First-principles data

In$_4$GaAsSb$_4$ (space group Cm) by DFT (PBEsol) → calculated bandgap energy 0.00 eV
niobium tetratelluride (NbTe$_4$) (space group P4/mcc) by DFT (PBEsol) (remark: without LO-TO splitting) → highest optical phonon frequency at Γ 225 1/cm
CdCo$_2$SiO$_6$ (space group P$\bar{3}$m1) by DFT (PBE) → calculated bandgap energy 0.00 eV
VSiCSn (space group P3m1) by rev-vdW-DF2 → net magnetization 0.35 Bohr magnetons per atom
WCrSiN (space group Pmm2) by r2SCAN+rVV10 → average DOS within approximately ±0.2 eV of the Fermi level 0.466 states/eV per atom, ⟨v$_F$⟩ 2.936 10⁵ m/s, spin polarization around the Fermi energy 20.71 %, maximum site-projected spin moment 1.665 μB
alpha-lanthanum metaborate, -1.2% biaxial strain in the (001) plane by HSE06@PBE → calculated bandgap energy 8.05 eV
AuSb$_4$ (space group C2/c) by DFT (r2SCAN) → formation energy per atom 0.10 eV/atom
cubic perovskite bismuth ferrite by DFT (PBEsol) → formation energy per atom -1.12 eV/atom
BaVO$_2$S (space group Pmm2), spins alternating (010) planes by DFT (PBEsol) → average DOS within approximately ±0.4 eV of the Fermi level 0.426 states/eV per atom, maximum site-projected spin moment 0.678 μB, relative energy vs. FM start 19.53 meV per V atom
W$_2$Mo$_3$ (space group C2/m), -1.5% uniaxial strain along [100] by EAM (force field) → volume 15.7 Å^3/atom
Sm2Co12P7 (space group P-6) by DFT (PBE) → a 9.048 Å, c-axis length 3.611 Å
YSc$_2$GaN$_4$ (space group R3m) by DFT (PBE) → mass per unit volume 5.325 g/cm3, average nearest-neighbor distance 2.259 Å, a 3.248 Å, c-axis length 31.18 Å, ⟨d⟩ from the Ga site to its 6 NNs 2.219 Å
Ti4C3N (space group R-3m), +0.75% biaxial strain in the (0001) plane by MACE-MPA-0 (machine-learned potential) → volume 10.1 Å^3/atom
Ni$_2$GeSi (space group Pmn2$_1$), +0.75% uniaxial strain along [001] by vdW-DF-cx → average DOS within approximately ±0.2 eV of the Fermi level 0.299 states/eV per atom
MnNi$_2$Cl$_6$, 2D slab by DFT (PBEsol) → net magnetization 1.00 Bohr magnetons per atom
15R-silicon carbide (space group R3m), +0.5% biaxial strain in the (0001) plane by AM05 → average electron effective mass 0.34 m_e; vs experimental value: unstrained SiC (15R, R3m): electron mass 1 m_e
Pb$_5$C$_4$Ge (space group R3m) by PET-OMAD-S (machine-learned potential) → volume 20.5 Å^3/atom
Zn$_2$SbI (space group P3m1) by PBE+D3(BJ) → volume 30.9 Å^3/atom
Hg$_2$SeTe (space group P3m1) by PBEsol+D3(BJ) (remark: doubtful: it includes the strain energy of another functional's geometry) → energy per atom referenced to the P$\bar{4}$m2 structure 11.44 meV/atom
Ge$_2$CO$_2$ (space group I$\bar{4}$m2), -2.4% biaxial strain in the (001) plane by PET-MAD-S 1.6+D3(BJ) (machine-learned potential) → volume 11.6 Å^3/atom
TiSi$_2$C$_3$ (space group P3m1), -3% biaxial strain in the (0001) plane by DFT (PBE) → calculated bandgap energy 0.94 eV
La$_4$Al$_3$FeO$_{12}$ (space group Im$\bar{3}$m), +1.2% biaxial strain in the (001) plane by DFT (LDA) → calculated bandgap energy 0.67 eV
Ca$_2$FeNbO$_6$ (space group P4/mmm) by MACE-MPA-0 (machine-learned potential) (remark: without LO-TO splitting) → highest optical phonon frequency at Γ 704 1/cm
TiTa$_3$Co$_8$ (space group P$\bar{4}$m2), -3% biaxial strain in the (001) plane by PET-OMat-S (machine-learned potential) → volume 12.1 Å^3/atom